DFT results

compound	symmetry	system	method	remark	result
ordered Mg0.75Cd0.25Te	P-43m	K atom occupying a Mg lattice site, an ordered alloy	DD-RSH-CAM	this charge state isn't settled	closest potassium–tellurium distance, charge state +3 3.21 Å; displacement of K from the lattice site in charge state +3 1.46 Å; closest potassium–tellurium distance, charge state +1 3.27 Å; displacement of K from the lattice site in charge state +1 0.80 Å; closest potassium–tellurium distance, charge state 0 3.22 Å; displacement of K from the lattice site in charge state 0 0.51 Å
rhombohedral Sb2Te3	R-3m	K interstitial defect	DD-RSH-CAM	-	closest potassium–tellurium distance, charge state +1 3.15 Å
cubic CdTe	-	K atom occupying a Cd lattice site	hybrid DFT (HSE06)	-	closest potassium–tellurium distance, charge state +1 3.42 Å; displacement of K from the lattice site in charge state +1 1.50 Å; closest potassium–tellurium distance, charge state -1 3.13 Å; displacement of K from the lattice site in charge state -1 2.18 Å